DFT results

## hydroxylated bixbyite In2O3(111) substrate with 3.4 × 10¹⁴ bridging OH groups/cm², surface In atom (bonded to 5 O, and to O of the adsorbate; 1.4 Å below the adsorbate-free surface's top heavy atom; one of 2 alike) beside the adsorbed product of the step O-H* + Ti(OiPr)4 → O-Ti(OiPr)3* + iPrOH, surface coverage 0.56 nm⁻²
HSE06 ΔSCF on r2SCAN+rVV10 geometries results
remark: its lab check passed, but had no case like this; its calibration, in a metal, may not carry over; the product may have lower forms
In 3d5/2 core ionization energy (relative to the vacuum level of the surface with no adsorbate, calibrated using one experimental peak): 448.44 eV